According to r²SCAN+rVV10, the NH2 adsorption complex on graphite(0001) (molecular adsorption, coverage 0.77 nm⁻²) has a min. nonbonded d(N···C), N in adsorbate, C in surface of 2.99 angstrom and a largest adsorption-induced change in N-H bond length of 0.001 angstrom.